ordered In0.8Al0.2As0.4Sb0.6 (space group R3m) by PET-OMat-S+D3(BJ) (machine-learned potential) -> lowest optical phonon at the zone centre (negative if imaginary) 22.73 cm⁻¹